At the r2SCAN ΔSCF on r2SCAN+rVV10 geometries level, an N atom (in C6H18N3Sn; bonded to 2 C and Sn, and to Ti of the surface; one of 2 alike) of reacted Sn(NMe2)4 (split into C6H18N3Sn (on Ti) and C2H6N (on Ti)) on bare, unpassivated (100) TiN (θ = 0.86 nm⁻²) (remark: not checked against measurements; other products may be lower) shows an initial-state term of the N 1s BE shift against N bonded to 2 C and Sn in tetrakis(dimethylamido)tin(IV) vapour, after addition of the work function of the surface without the adsorbate of 0.07 eV.